Computed values

hexagonal lanthanum(III) bromide; DFT (r2SCAN); a-axis length: 8.073 Å; lattice parameter c: 4.513 Å [experimental value: a = 7.971, c = 4.522 Å]
MgPd7Sb2As2 (C2/m), B_i^0 defect, 48-atom supercell, referenced to the pure elements; r2SCAN+SOC (remark: doubtful: it includes the strain energy of another functional's geometry); ΔEf: 0.64 eV
strontium pyrovanadate, thin (110)-oriented layer, about 12 Å thick, orientation given in the ordered crystal's axes, with sulfur in place of the outermost oxygen; DFT (PBEsol); ionization potential: 6.39 eV
In3Al2AsSb4 (I-4m2), (100) surface, 8.9 Å film; hybrid DFT (HSE06); ionization potential: 4.94 eV
La2Ir4CuGa3 (P-4m2), Va_Ir^0 defect (site 1 of 3), periodic cell with 30 atoms; optB88-vdW; electronic DOS in a window of about ±0.4 eV centered on the Fermi energy: 0.494 states/eV per atom
NbW3S6Se2 (Imm2), neutral S vacancy (next to 1 Nb and 2 W), 24-atom cell, from the pure elements; HSE06+D3(BJ) (remark: doubtful: it includes the strain energy of another functional's geometry); ΔEf: 4.06 eV
Hf2Ti2VN5 (R-3m); BEEF-vdW (remark: doubtful: it includes the strain energy of another functional's geometry); heat of formation: -1.47 eV/atom
TaIrCo (P63/mmc); DFT (r2SCAN); heat of formation: -0.42 eV/atom
Ti2TaNi2Al5(101) surface (P4/mbm), 3.6 Å thick film; hybrid DFT (HSE06) (remark: doubtful: it includes the strain energy of another functional's geometry); surface energy per unit area: 1.94 J m⁻²
dihafnium nitride(11-20) surface (P-3m1), 14.4 Å thick film; optB86b-vdW (remark: doubtful: it includes the strain energy of another functional's geometry); surface energy per unit area: 2.52 J m⁻²
VNbCSn (P-6m2); DFT (PBEsol) (remark: without LO-TO splitting); highest phonon wavenumber at q = 0 (without LO–TO splitting): 659 cm^-1
Ca8As5S (I-4), Va_As^0 defect (site 1 of 2), periodic cell with 28 atoms; DFT (PBEsol); electronic DOS in a window of about ±0.4 eV centered on the Fermi energy: 0.102 states/eV per atom
NbMoPt4 (Pmmm); rSCAN; electronic DOS in a window of about ±0.4 eV centered on the Fermi energy: 0.563 states/eV per atom
TiCo6P4 (P-6m2), Cl_P defect (6-fold site), 1 of 12 replaced; DFT (PBEsol); substitutional energy: 2.91 eV
MnFe4PtNi2(010) surface (Cm), 6.8 Å thick film; hybrid DFT (HSE06); work function: 3.79 eV
Cu2SiTe3 (Fdd2); DFT (PBEsol); bulk modulus: 60 GPa